Computed values

Within r²SCAN, Ta2V4C3P3 (C2/c) is found to have a density of states at the Fermi level with spin-orbit coupling of 0.43 per eV per atom and a cohesive energy per atom with spin-orbit coupling (SOC) of 6.33 eV/atom. Within r²SCAN+U+rVV10, KBaFe2Br8 (P1) is found to have an electron effective mass of 17.00 mₑ. Within r²SCAN, Cr3Te2S2 (C2/m) is found to have a S 3p electron count per atom (filled states) of 4.7 and an occupied S 3p band centre relative to E_F of -4.18 eV. Li5(PO4)F2 (Amm2) was studied in r²SCAN, where its electron effective mass m_n* (density of states) equals 0.70 mₑ, its conduction band effective density of states N_c at 300 K equals 1.5e+19 per cm³, its gap to the next-higher conduction band equals 2.03 eV, its hole effective mass equals 3.2 mₑ, its hole DOS effective mass equals 5.7 mₑ and its effective density of states in the valence band at 300 K equals 3.4e+20 per cm³. Within r²SCAN, InSn2 (C2/m) is found to have a density of states at the Fermi level with spin-orbit coupling of 0.50 per eV per atom. Cu2CoO3 (Pmmn) was studied in r²SCAN+U shifted to the HSE06 gap, where its zero-frequency electronic refractive index equals 2.50, its optical permittivity ε_opt equals 6.27, its RI at 589 nm equals 2.73, its optical birefringence (λ → ∞) equals 0.802, its Δn(589 nm) equals 1.103 and its ν_d equals 7.8. Y2RhPt3Al4 (P-4m2) was studied in r²SCAN, where its density of states at the Fermi level with spin-orbit coupling equals 0.54 per eV per atom and its cohesive energy per atom with spin-orbit coupling (SOC) equals 5.50 eV/atom. Within r²SCAN, CaCr6Ge6 (Amm2) is found to have an enthalpy of formation of -0.14 eV/atom. Within r²SCAN, SrAl2Sn2 (I4/mmm) is found to have a magnitude of e²qQ/h at the Al site of 0.263 MHz, a highest NQR transition frequency for Al of 0.079 MHz, a V_zz at the Sn nucleus of 6.13 ×10²¹ V/m² and an EFG asymmetry parameter η at the Sn site of 0.00. Tl2Pb(SeO4)2 (R-3m) was studied in r²SCAN+rVV10, where its electron effective mass m_n* (density of states) equals 1.1 mₑ, its conduction band effective density of states N_c at 300 K equals 2.8e+19 per cm³, its gap to the next-higher conduction band equals 0.10 eV, its hole effective mass equals 2.8 mₑ, its hole DOS effective mass equals 8.6 mₑ and its effective density of states in the valence band at 300 K equals 6.3e+20 per cm³. Within r²SCAN+rVV10, HgCdTe2 (Pnma) is found to have a cell volume per atom of 40.0 A^3/atom. TlInTiF6 (Cm) was studied in r²SCAN+U, where its enthalpy of formation equals -2.92 eV/atom. Zn3Ga2Al3 (Cmcm) was studied in r²SCAN, where its colour parameter L* equals 93, its CIELAB a* equals -1, its b* coordinate in CIELAB colour space equals -1 and its chroma (C*_ab) equals 2. Within r²SCAN, CaRhN (P4/mmm) is found to have a G-modulus of 53.6 GPa, a Young's modulus (Y) of 139 GPa, a ν of 0.30, a D_calc of 5.40 g/cm3, a K of 90.3 GPa and a universal anisotropy of 5.4. Within r²SCAN, Rb2KHgF5 (Immm) is found to have a Rb 4p electron count per atom (filled states) of 6.0, an occupied Rb 4p band center relative to the valence band maximum of -8.79 eV, a K 3p electron count per atom (filled states) of 6.0, an occupied K 3p band center relative to the valence band maximum of -12.36 eV, a Hg 5d electron count per atom (filled states) of 9.9 and an occupied Hg 5d band center relative to the valence band maximum of -4.19 eV. Within r²SCAN+rVV10 shifted to the HSE06 gap, Na2TlYBr6 (R3) is found to have a n_⊥c (λ = 589 nm) of 1.90 and a refractive index n_c at 589 nm of 1.89.